Calculated properties

Ti2MoMn3 in P4/mmm by PBEsol => lowest ω_opt(Γ) (< 0 if imaginary) 108.7 cm^-1
hexagonal Sr8Zn6SF27 in P-6 by r2SCAN+rVV10 => largest local magnetic moment (spin contribution) 0.584 Bohr magnetons
Ba3Hf2ZrO9 in P-3m1 by r²SCAN => cell length a 5.920 Å, unit-cell parameter c 7.251 Å
Ca2PdO4 in Fd-3m by N12 => mean atomic volume 14.0 Å3/atom
orthorhombic La4Ti2N4TeS3 in Amm2 by HSE06 => enthalpy of mixing ΔH_mix from the I4/mmm end members La2TiN2S2 and La2TiN2Te2 30.82 meV/atom
tetragonal Ca2Au4InAl3 in P-4m2, neutral Ca_i, 30-atom supercell, referenced to the pure elements by r2SCAN+SOC (remark: doubtful: it includes the strain energy of another functional's geometry) => defect formation energy 2.06 eV
orthorhombic strontium hafnate in Cmcm, Ag_Sr (4-fold site), site fraction 1/8 by r2SCAN+D3(BJ) => ΔE_sub 7.75 eV
(11-20) rhombohedral YAlCO surface in R-3m, 5.2 Å thick by HSE06 => ionization potential (IP) 3.58 eV
MgAu2Ga in P63/mmc by LDA (remark: doubtful: it includes the strain energy of another functional's geometry) => formation energy -0.44 eV/atom
(100) orthorhombic BaMgAuGa2 surface in Imm2, 8.9 Å thick by HSE06 (remark: doubtful: it includes the strain energy of another functional's geometry) => E_surf 0.84 J m⁻²
rhombohedral Sc25Cd2N27 in R-3m, dopants far apart by HSE06 => N(E) within ~0.4 eV of EF 0.189 states/eV per atom
KNaC2 in Pnma, (010) surface, 13.6 Å film by r²SCAN => E_surf 0.48 J m⁻²